LAK on r2SCAN geometries gives an O atom (bonded to 1 Ga and 2 Zn at 1.83 to 2.04 Å) in amorphous InGaZnO_x (In/Ga/Zn molar ratio 4/2/3) (defect-free, melt-quenched sample 5) (remark: such values missed their lab check; a learned potential made the glass) a quadrupole coupling C_Q of ¹⁷O of -4.11 MHz.
DFT (r2SCAN) gives an O atom (bonded to 1 In and 2 Ga; 2.74 Å from the defect) at an O vacancy (charge 0; the missing O was bonded to 2 In and 1 Ga; nearest metals Ga at 1.2 Å, In at 1.8 Å, In at 2.6 Å, Ga at 3.3 Å and Zn at 3.6 Å) in a-InGaZnO4 at a low density of 5.53 g/cm³ (remark: such values missed their lab check; a learned potential made the glass) a quadrupole coupling C_Q of ¹⁷O of 5.02 MHz and a field-gradient asymmetry η of 0.53.
HSE06 on r2SCAN geometries gives an O atom (bonded to 2 In and 1 Ga at 1.82 to 2.24 Å) in a-InGaO (In:Ga = 3:1) (defect-free, melt-quenched sample 3) (remark: such values missed their lab check; a learned potential made the glass) a quadrupole coupling C_Q of ¹⁷O of 5.64 MHz.
HSE06 on r2SCAN geometries predicts that an O atom (bonded to 2 In, 1 Ga and 1 Zn at 1.94 to 2.22 Å) in amorphous In-Ga-Zn oxide (In:Ga:Zn = 5:1:6) (defect-free, quenched sample 2) (remark: such values missed their lab check; a learned potential made the glass) has a quadrupole coupling C_Q of ¹⁷O of -1.26 MHz.
DFT (r2SCAN) predicts that an O atom (bonded to 1 In, 1 Ga and 1 Zn; 2.59 Å from the defect) at an O vacancy (charge 0; the missing O was bonded to 3 In and 1 Ga; nearest metals Ga at 1.7 Å, In at 2.2 Å, In at 2.5 Å, In at 2.6 Å and Zn at 3.1 Å) in amorphous InGaZnO_x (In/Ga/Zn molar ratio 1/3/2) (remark: such values missed their lab check; a learned potential made the glass) has a quadrupole coupling C_Q of ¹⁷O of 5.61 MHz and a field-gradient asymmetry η of 0.13.
HSE06 on r2SCAN geometries gives an O atom (bonded to 1 Ga and 3 Zn; 3.74 Å from the defect) at interstitial H (charge +1; as a hydroxyl; nearest metals Zn at 2.5 Å, Zn at 2.6 Å, In at 2.7 Å, In at 2.8 Å and Ga at 2.9 Å) in amorphous InGaZnO_x (In/Ga/Zn molar ratio 1/1/2) (remark: such values missed their lab check; a learned potential made the glass; includes a lasting rearrangement of the glass) a quadrupole coupling C_Q of ¹⁷O of -2.80 MHz.
HSE06 on r2SCAN geometries predicts that an O atom (bonded to 3 Ga; 2.80 Å from the defect) at an O vacancy (charge 0; the missing O was bonded to 2 Ga and 2 Zn; nearest metals Zn at 1.6 Å, Ga at 1.6 Å, Zn at 2.2 Å, Ga at 2.3 Å and Ga at 3.2 Å) in a-GaZnO (Ga:Zn = 5:1) (remark: such values missed their lab check; a learned potential made the glass) has a quadrupole coupling C_Q of ¹⁷O of 6.32 MHz.
HSE06 on r2SCAN geometries gives an O atom (bonded to 2 In, 1 Ga and 1 Zn at 1.86 to 2.24 Å) in amorphous InGaZnO_x (In/Ga/Zn molar ratio 3/1/1) (defect-free, melt-quenched sample 2) (remark: such values missed their lab check; a learned potential made the glass) a quadrupole coupling C_Q of ¹⁷O of -2.19 MHz.
HSE06 on r2SCAN geometries gives an O atom (bonded to 2 In and 1 Ga at 1.87 to 2.12 Å) in amorphous In-Ga oxide (In:Ga = 1:1) (defect-free, quenched sample 2) (remark: such values missed their lab check; a learned potential made the glass) a quadrupole coupling C_Q of ¹⁷O of 4.12 MHz.
HSE06 on r2SCAN geometries predicts that an O atom (bonded to 4 In at 2.07 to 2.33 Å) in In2O3 with an amorphous structure (defect-free, melt-quenched sample 1) (remark: such values missed their lab check; a learned potential made the glass) has a quadrupole coupling C_Q of ¹⁷O of -2.20 MHz.
LAK on r2SCAN geometries gives an O atom (of a hydroxyl; neighbours Zn at 2.00 Å (which has 4 O), In at 2.18 Å (6 O); H at 0.976 Å; 0.98 Å from the defect) at interstitial H (charge +1; as a hydroxyl; nearest metals Zn at 2.4 Å, Zn at 2.4 Å, In at 2.7 Å, In at 3.4 Å and Ga at 3.5 Å) in amorphous InGaZnO_x (In/Ga/Zn molar ratio 2/2/1) (remark: such values missed their lab check; a learned potential made the glass) a quadrupole coupling C_Q of ¹⁷O of 6.45 MHz and a field-gradient asymmetry η of 0.87.
LAK on r2SCAN geometries gives an O atom (bonded to 1 In, 1 Ga and 2 Zn; 3.42 Å from the defect) at an O vacancy holding one H (charge -1; as H on metal; the missing O was bonded to 1 In, 2 Ga and 1 Zn; nearest metals Ga at 1.8 Å, In at 2.0 Å, In at 2.2 Å, Zn at 2.5 Å and In at 3.2 Å) in amorphous In-Ga-Zn oxide (In:Ga:Zn = 1:2:1) (remark: such values missed their lab check; a learned potential made the glass; the structure isn't a minimum in HSE06; metals trap two of the electrons, and in HSE06 such forms are almost never as stable as charge +1) a quadrupole coupling C_Q of ¹⁷O of 1.28 MHz.
HSE06 on r2SCAN geometries gives an O atom (bonded to 3 Zn; 3.45 Å from the defect) at an O vacancy holding two H (charge +2; as one H on metal and a hydroxyl; the missing O was bonded to 4 Zn; nearest metals Zn at 2.1 Å, Zn at 2.2 Å, Zn at 2.3 Å, Zn at 2.8 Å and Zn at 3.7 Å) in a-GaZnO (Ga:Zn = 1:5) (remark: such values missed their lab check; a learned potential made the glass) a quadrupole coupling C_Q of ¹⁷O of 3.29 MHz.
DFT (r2SCAN) gives an O atom (bonded to 3 In; 3.80 Å from the defect) at an O vacancy holding one H (charge -1; as H on metal; the missing O was bonded to 2 In and 1 Zn; nearest metals In at 1.6 Å, In at 1.8 Å, Zn at 2.3 Å, In at 3.2 Å and In at 3.3 Å) in a-InZnO (In:Zn = 1:1) (remark: such values missed their lab check; a learned potential made the glass; the structure isn't a minimum in HSE06; it may ionize in a larger cell; metals trap two of the electrons, and in HSE06 such forms are almost never as stable as charge +1) a quadrupole coupling C_Q of ¹⁷O of 5.47 MHz and a field-gradient asymmetry η of 0.51.
LAK on r2SCAN geometries gives an O atom (bonded to 3 Ga; 2.50 Å from the defect) at an O vacancy holding two H (charge 0; as two H on metals; the missing O was bonded to 3 Ga; nearest metals Ga at 1.7 Å, Ga at 1.9 Å, Ga at 2.1 Å, Ga at 2.9 Å and Ga at 3.2 Å) in amorphous Ga2O3 (remark: such values missed their lab check; a learned potential made the glass) a quadrupole coupling C_Q of ¹⁷O of 5.24 MHz.
LAK on r2SCAN geometries predicts that an O atom (bonded to 1 In and 3 Zn; 3.39 Å from the defect) at an O vacancy holding one H (charge -1; as H on metal; the missing O was bonded to 1 Ga and 2 Zn; nearest metals Zn at 1.6 Å, Zn at 1.7 Å, Zn at 2.1 Å, Zn at 2.2 Å and Zn at 3.3 Å) in amorphous InGaZnO_x (In/Ga/Zn molar ratio 1/1/4) (remark: such values missed their lab check; a learned potential made the glass; it may ionize in a larger cell; metals trap two of the electrons, and in HSE06 such forms are almost never as stable as charge +1; includes a lasting rearrangement of the glass) has a quadrupole coupling C_Q of ¹⁷O of -3.03 MHz.
DFT (r2SCAN) predicts that an O atom (bonded to 1 In, 1 Ga and 2 Zn; to 1 Ga and 2 Zn without the defect; 2.88 Å from the defect) at an O vacancy holding two H (charge 0; as two H on metals; the missing O was bonded to 2 In and 1 Zn; nearest metals In at 2.1 Å, In at 2.1 Å, Zn at 2.2 Å, In at 3.2 Å and Zn at 3.2 Å) in amorphous InGaZnO_x (In/Ga/Zn molar ratio 5/1/3) (remark: such values missed their lab check; a learned potential made the glass; the sign means little, as η is near 1) has a quadrupole coupling C_Q of ¹⁷O of -2.50 MHz and a field-gradient asymmetry η of 1.
HSE06 on r2SCAN geometries predicts that an O atom (bonded to 3 In; 3.94 Å from the defect) at an O vacancy (charge 0; the missing O was bonded to 4 In; nearest metals In at 1.7 Å, In at 1.9 Å, In at 2.4 Å, In at 2.7 Å and In at 3.6 Å) in amorphous In-Ga-Zn oxide (In:Ga:Zn = 2:1:1) (remark: such values missed their lab check; a learned potential made the glass) has a quadrupole coupling C_Q of ¹⁷O of -5.50 MHz.
HSE06 on r2SCAN geometries gives an O atom (bonded to 1 In, 1 Ga and 2 Zn at 2.00 to 2.16 Å) in amorphous InGaZnO_x (In/Ga/Zn molar ratio 3/1/2) (defect-free, melt-quenched sample 1) (remark: such values missed their lab check; a learned potential made the glass) a quadrupole coupling C_Q of ¹⁷O of -2.59 MHz.
LAK on r2SCAN geometries predicts that an O atom (bonded to 2 Ga and 1 Zn; 3.17 Å from the defect) at an O vacancy holding one H (charge +1; as H on metal; the missing O was bonded to 3 Ga; nearest metals Ga at 1.9 Å, Ga at 2.4 Å, Ga at 2.6 Å, Ga at 3.0 Å and Zn at 3.3 Å) in a-GaZnO (Ga:Zn = 2:1) (remark: such values missed their lab check; a learned potential made the glass; includes a lasting rearrangement of the glass) has a quadrupole coupling C_Q of ¹⁷O of 3.97 MHz.